DFT results

compound; case; theory; remark; initial-state In 1s binding-energy shift (relative to its element's mean in the defect-free film) [eV]
low-density a-InGaZnO4 (ρ = 4.75 g/cm³); "In atom (neighbours O at 2.06, 2.10, 2.14, 2.17 and 2.19 Å; nearest metal Zn at 3.08 Å), sample 4, generated by quenching, no defect introduced"; r²SCAN; "not checked against measurements; a learned potential made the glass"; -0.20